Computed values

Q: What does SevenNet-0 (machine-learned potential) give for CaZn$_5$O$_6$ (space group R3, #146)?
A: The polycrystalline shear modulus in the Voigt-Reuss-Hill approximation is 32.72 GPa, the Hill Young's modulus E$_H$ is 89.50 GPa, the elastic tensor component C$_{11}$ is 166.5 GPa, the elastic tensor component C$_{12}$ is 105.4 GPa, the elastic tensor component C$_{13}$ is 85.53 GPa and the elastic tensor component C$_{33}$ is 139.4 GPa.